Relaxed structures from a DFT study of the gas-phase ligand exchange Si(OCH3)4 + AlCl3 → SiCl(OCH3)3 + Al(CH3O)Cl2

They can include metastable forms and fragments. Learned potentials proposed many of the starting structures.

The reactants' complex (1 Al, 4 C, 3 Cl, 12 H, 4 O and 1 Si atoms, singlet), relaxed in ωB97X-D3(BJ):
25
pbc="F F F"
C 1.451 0.863 -1.902
H 1.704 0.726 -2.963
H 2.374 0.826 -1.304
H 0.974 1.85 -1.773
O 0.573 -0.192 -1.519
Si -0.4 -0.168 -0.237
O 0.423 0.545 1.076
C -0.232 1.588 1.865
H -0.496 2.418 1.202
H 0.478 1.921 2.631
H -1.127 1.166 2.337
O -0.917 -1.643 0.114
C -0.349 -2.911 -0.208
H -1.169 -3.59 -0.485
H 0.36 -2.826 -1.044
H 0.179 -3.311 0.669
O -1.661 0.841 -0.371
C -2.738 0.585 -1.268
H -3.467 1.401 -1.167
H -3.23 -0.37 -1.025
H -2.382 0.552 -2.311
Al 2.09 0.025 1.786
Cl 3.234 1.788 1.574
Cl 1.636 -0.513 3.773
Cl 2.694 -1.571 0.551
